Within revTPSS, B at an interstitial site (B$_\text{i}$) in Ca$_2$IrPd$_7$Al$_2$ (Pmmm, no. 47) is found to have a difference in total cell magnetic moment (with minus without one interstitial B atom) of 0.00 Bohr magnetons.